Simulation summary

formula, system, method, remark, result
reaction cyclo[C(CHC)CH(O)CHCCCH]* → cyclo[C(CH)CH(O)CHCCCH]* + C* on Ru(10-11), -, optB88-vdW//rev-vdW-DF2, the same calculation in rev-vdW-DF2 missed its lab check, activation barrier relative to the adsorbed reactant 1.22 eV
CH2CH* → C2H2* + H* on Al/Ni-terminated NiAl(110), -, optB88-vdW//rev-vdW-DF2, the same calculation in rev-vdW-DF2 missed its lab check, activation barrier relative to the adsorbed reactant 0.60 eV
CH3CHCH2* → CH3CCH2* + H* on the Si-terminated tetragonal WSi2(112) surface, -, optB88-vdW//rev-vdW-DF2, the same calculation in rev-vdW-DF2 missed its lab check, "activation barrier relative to the adsorbed reactant 1.31 eV; transition-state level on the energy profile, with the gas-phase reactant as zero -0.01 eV"
"cleavage of fluorine from surface-bound CF2C(O)CC(CF3)O, with CF3C(O)CC(CF)O and F both staying adsorbed, on θ-CuAl2(001) terminated by aluminum", -, r²SCAN+rVV10//rev-vdW-DF2, the same calculation in rev-vdW-DF2 missed its lab check; the surface itself rearranges, activation barrier relative to the adsorbed reactant 0.27 eV
AlI* dissociation to Al* and I* on the Mo(321) surface, -, r²SCAN+rVV10//rev-vdW-DF2, the same calculation in rev-vdW-DF2 missed its lab check, "activation barrier relative to the adsorbed reactant 0.09 eV; transition-state level on the energy profile, with the gas-phase reactant as zero -4.60 eV"
cyclo[CH(SiI)CHCHCHCH](ads) → C5H5(ads) + SiI(ads) over Si-terminated CoSi2 (111), -, RPBE//rev-vdW-DF2, -, activation barrier relative to the adsorbed reactant 0.33 eV
*CH3CC → *CH3 + *C2 on the Al-terminated (100) facet of RuAl, -, r²SCAN+rVV10//rev-vdW-DF2, the same calculation in rev-vdW-DF2 missed its lab check, activation barrier relative to the adsorbed reactant 1.09 eV
"cleavage of chlorine from surface-bound Ta(CH3)3Cl, with Ta(CH3)3 and Cl both staying adsorbed, on TaSi2(10-12) terminated by silicon", -, optB88-vdW//rev-vdW-DF2, the same calculation in rev-vdW-DF2 missed its lab check, activation barrier relative to the adsorbed reactant 0.37 eV
the reaction C2H6* → 2 CH3* on Al/Co-terminated CoAl(110), -, rev-vdW-DF2, "this method missed its lab check; only an estimate, as no saddle converged", "activation barrier relative to the adsorbed reactant 2.36 eV; transition-state level on the energy profile, with the gas-phase reactant as zero 2.14 eV"
OH* dissociation to H* and O* on the Ir(211) surface, -, rev-vdW-DF2, this method missed its lab check, activation barrier relative to the adsorbed reactant 0.95 eV
dissociation of adsorbed CH2NH2 to adsorbed CHNH2 and H on Sc/Si-terminated ScSi(010) (unit cell with c < a < b), -, r²SCAN+rVV10//rev-vdW-DF2, the same calculation in rev-vdW-DF2 missed its lab check, activation barrier relative to the adsorbed reactant 1.76 eV
"H loss from cyclo[CH2CH2CH2CH2CH2CH2]* to the surface, giving cyclo[CH2CH2CH2CH2CH2CH]* + H*, on Cu(111)", -, optB88-vdW//rev-vdW-DF2, the same calculation in rev-vdW-DF2 missed its lab check, "activation barrier relative to the adsorbed reactant 1.53 eV; transition-state level on the energy profile, with the gas-phase reactant as zero 0.92 eV"
the reaction CHNH2* → CHNH* + H* on Al-terminated γ-TiAl(110), -, RPBE//rev-vdW-DF2, -, activation barrier relative to the adsorbed reactant 1.01 eV
the reaction AlF2I* → AlF2* + I* on Al/Ir-terminated IrAl(110), -, rev-vdW-DF2, this method missed its lab check; a pose with a barely broken bond is lower; DFT didn't follow the whole path, activation barrier relative to the adsorbed reactant 0.03 eV
the reaction NO* → N* + O* on Al/Rh-terminated RhAl(110), -, RPBE//rev-vdW-DF2, -, activation barrier relative to the adsorbed reactant 0.77 eV
Si2H6* → SiH3SiH2* + H* on Rh(111) precovered with 6.0 Cl/nm², simulation cell of 1.01 nm² in the surface plane, optB88-vdW//rev-vdW-DF2, the same calculation in rev-vdW-DF2 missed its lab check on clean surfaces' barriers; it may split as it lands; the saddle has no imaginary mode on a rigid slab; the saddle is mainly another motion than the bond's breaking, activation barrier relative to the adsorbed reactant 0.02 eV
the reaction SiBr4* → SiBr3* + Br* on Si-terminated TiSi(210) (axes b < c < a), -, RPBE//rev-vdW-DF2, "the saddle is mainly another motion than the bond's breaking; the reactant is unbound in this method, so this means little", activation barrier relative to the adsorbed reactant 0.28 eV
reaction Ti(CH3)* → Ti* + CH3* on Si-terminated C54-TiSi2(111), -, r²SCAN+rVV10//rev-vdW-DF2, the same calculation in rev-vdW-DF2 missed its lab check, activation barrier relative to the adsorbed reactant 0.40 eV
surface reaction Si2H6_ad → SiH3SiH2_ad + H_ad on Si-terminated MoSi2(112) (tetragonal phase) in the presence of 19.4 coadsorbed Mo per nm², simulation cell of 1.24 nm² in the surface plane, optB88-vdW//rev-vdW-DF2, "the same calculation in rev-vdW-DF2 missed its lab check on clean surfaces' barriers; the surface itself rearranges; the layer rearranges into a lower form than its reference; an adsorbed state may be short-lived; it may split as it lands; only an estimate, as no saddle converged", activation barrier relative to the adsorbed reactant 0.04 eV
the reaction Co(CH2CHCH2)(CO)* → Co(CO)* + CH2CHCH2* on Co/Si-terminated CoSi(100), -, optB88-vdW//rev-vdW-DF2, the same calculation in rev-vdW-DF2 missed its lab check; the saddle has no imaginary mode on a rigid slab, activation barrier relative to the adsorbed reactant 0.90 eV
"cleavage of hydrogen from surface-bound COOH, with CO2 and H both staying adsorbed, on Al3Ta(110) terminated by aluminum", -, optB88-vdW//rev-vdW-DF2, the same calculation in rev-vdW-DF2 missed its lab check; further bonds break past the saddle, activation barrier relative to the adsorbed reactant 0.95 eV
*NHN → *NH + *N over W(110), -, rev-vdW-DF2, this method missed its lab check, activation barrier relative to the adsorbed reactant 0.18 eV
*SiH3SiH2SiH2 → *SiH2SiH2 + *SiH3 on the Si-terminated (110) facet of Mo5Si3, -, rev-vdW-DF2, this method missed its lab check; a bond is so stretched that an adsorbate may be little more than its pieces, activation barrier relative to the adsorbed reactant 0.22 eV
reaction cyclo[CH(SiCl)CHCHCHCH]* → (Cp)* + SiCl* on Ni/Si-terminated NiSi(010) (axes b < a < c), -, rev-vdW-DF2, this method missed its lab check, activation barrier relative to the adsorbed reactant 0.65 eV
the reaction cyclo[C(CH3)CH2CH2CH2CH2]* → cyclo[C(CH3)CH2CH2CH2CH]* + H* on Si-terminated PtSi(011) (axes b < a < c), -, r²SCAN+rVV10//rev-vdW-DF2, the same calculation in rev-vdW-DF2 missed its lab check, activation barrier relative to the adsorbed reactant 1.24 eV